* pristine β-Si3N4(10-10), surface Si atom (bonded to 3 N, and to O of the adsorbate; 0.2 Å above the adsorbate-free surface's top heavy atom) beside intact adsorbed H2O, coverage 0.76 per nm²: r2SCAN+rVV10 length of the shortest silicon–nitrogen bond 1.65 Å, length of the longest silicon–nitrogen bond 1.68 Å, surface–adsorbate Si–O bond length 1.87 Å